Simulation summary

| Compound | Space group | Theory | Cell volume per atom [Å3/atom] |
|---|---|---|---|
| ordered Hf₀.₅Zr₀.₅W₂ | F4̄3m | MACE-MPA-0 (machine-learned potential) | 18.7 |
| Ru₄TaTi₃ | P4/mmm | r²SCAN | 14.7 |